First-principles data

| compound | space group | functional | remark | result | measured |
|---|---|---|---|---|---|
| CaMnO3 | Pnma | r2SCAN+U+rVV10 | - | highest magnetic moment on any atom 2.53 Bohr magnetons; magnetic polarization J 0.00 T; magnetic energy difference ΔE = E_other − EFM (lowest-energy other order) -22 meV per magnetic atom | ordered moment 2.75 μB (orthorhombic perovskite, for Mn) |
| hexagonal GdAl3C3 (gadolinium aluminum carbide) | P63/mmc | r2SCAN | - | highest magnetic moment on any atom 6.94 Bohr magnetons; magnetic polarization J 0.92 T; abs((N_↑ − N_↓)/(N_↑ + N_↓)) at EF 100 %; magnetic energy difference ΔE = E_other − EFM (lowest-energy other order) 1 meV per magnetic atom | - |
| cubic Eu2AlTaO6 (europium aluminum tantalum oxide) | Fm-3m | r2SCAN | - | highest magnetic moment on any atom 6.79 Bohr magnetons; magnetic polarization J 1.39 T; magnetic energy difference ΔE = E_other − EFM (lowest-energy other order) 4 meV per magnetic atom | - |
| tetragonal Ba3Fe2O6 (barium iron oxide) | I4/mmm | r2SCAN+U | - | highest magnetic moment on any atom 3.72 Bohr magnetons; magnetic polarization J 0.00 T; magnetic energy difference ΔE = E_other − EFM (lowest-energy other order) -168 meV per magnetic atom | - |
| Li5Mn3P4 | Pban | r2SCAN | - | highest magnetic moment on any atom 3.75 Bohr magnetons; magnetic polarization J 0.00 T; abs((N_↑ − N_↓)/(N_↑ + N_↓)) at EF 0.0 %; magnetic energy difference ΔE = E_other − EFM (lowest-energy other order) -249 meV per magnetic atom | - |
| tetragonal Ca2BeReN4 (calcium beryllium rhenium nitride) | I-4 | r2SCAN+rVV10 | - | highest magnetic moment on any atom 0.23 Bohr magnetons; magnetic polarization J 0.00 T; magnetic energy difference ΔE = E_other − EFM (lowest-energy other order) -13 meV per magnetic atom | - |
| orthorhombic K5Ba2MnSi2 (potassium barium manganese silicide) | Amm2 | r2SCAN | - | highest magnetic moment on any atom 3.89 Bohr magnetons; magnetic polarization J 0.00 T; abs((N_↑ − N_↓)/(N_↑ + N_↓)) at EF 10 %; magnetic energy difference ΔE = E_other − EFM (lowest-energy other order) -166 meV per magnetic atom | - |
| triclinic RbCo(SO4)2 | P-1 | r2SCAN+U | - | highest magnetic moment on any atom 3.05 Bohr magnetons; magnetic polarization J 0.00 T; magnetic energy difference ΔE = E_other − EFM (lowest-energy other order) -8 meV per magnetic atom | - |
| monoclinic Na2SrMnV2O8 | P21/c | r2SCAN | the magnetic order is undecided | highest magnetic moment on any atom 4.06 Bohr magnetons; magnetic polarization J 0.32 T | - |
| tetragonal NaCu2TiO4 (sodium copper titanium oxide) | I-42m | r2SCAN | - | highest magnetic moment on any atom 0.37 Bohr magnetons; magnetic polarization J 0.13 T; abs((N_↑ − N_↓)/(N_↑ + N_↓)) at EF 100 %; magnetic energy difference ΔE = E_other − EFM (lowest-energy other order) 1 meV per magnetic atom | - |
| SmFe4Al8 | I4/mmm | r2SCAN | 4f moments left out; the magnetic order is undecided | highest magnetic moment on any atom 2.05 Bohr magnetons; magnetic polarization J 0.44 T; abs((N_↑ − N_↓)/(N_↑ + N_↓)) at EF 43 %; magnetic energy difference ΔE = E_other − EFM (lowest-energy other order) 4 meV per magnetic atom | - |
| hexagonal Mn-Os compound MnOs | P63/mmc | PBE | - | highest magnetic moment on any atom 2.12 Bohr magnetons; magnetic polarization J 0.00 T; abs((N_↑ − N_↓)/(N_↑ + N_↓)) at EF 0.0 %; magnetic energy difference ΔE = E_other − EFM (lowest-energy other order) -96.4 meV per magnetic atom | - |